Simulation summary

amorphous InGaZnO4 (cooled at 3 K/ps), O atom (bonded to 1 Ga and 2 Zn; to 1 Ga and 3 Zn without the defect; 2.63 Å from the defect) at an O vacancy holding one H (charge -1; as H on metal; the missing O was bonded to 2 Ga and 2 Zn; nearest metals Zn at 1.3 Å, Zn at 1.6 Å, Ga at 2.3 Å, In at 2.8 Å and Ga at 3.2 Å) by r2SCAN (remark: such values missed their lab check; a learned potential made the glass; it may ionize in a larger cell; metals trap two of the electrons, and in HSE06 such forms are almost never as stable as charge +1) -> quadrupole coupling C_Q of ¹⁷O -3.17 MHz, field-gradient asymmetry η 0.74